First-principles data

Task: estimate the PBEsol ΔSCF on r²SCAN+rVV10 geometries result for an Al atom (in AlBr2; bonded to 2 Br, and to 3 O of the surface) of the adsorbed product of the step O-H* + AlBr3 → O-AlBr2* + HBr on hydroxylated α-Al2O3(0001), with 15.3 bridging OH per nm² (coverage 0.73 per nm²) (remark: its lab check passed, but had no case like this; the product may have lower forms).
Answer: aluminum 2p3/2 core-electron binding energy shift (ΔCEBE) from the same level in the substrate 1.12 eV